Calculated properties

Compound	Symmetry	Method	Result
ordered Sn0.25Si0.75O2	Cmmm	DFT-PBE	mass per unit volume 5.027 g/cm3; nearest-neighbor distance averaged over all atoms 1.821 Å; lattice constant a 6.094 Å; cell length b 6.290 Å; unit-cell edge length c 5.704 Å; ⟨d⟩ from the Si site to its 6 NNs 1.827 Å
TiZr2O6	P-3m1	MACE-MPA-0 (machine-learned potential)	ΔHf -3.27 eV per atom